Crystal  Symmetry  Theory  Formation enthalpy [eV/atom]
Fr2ZnGe  Cmcm  r²SCAN  -0.13
LaCo4Si4  I4/m  r²SCAN  -0.50
BiSnTaO6  P-31c  r²SCAN  -2.15
IrPt  P4/nmm  r²SCAN  0.01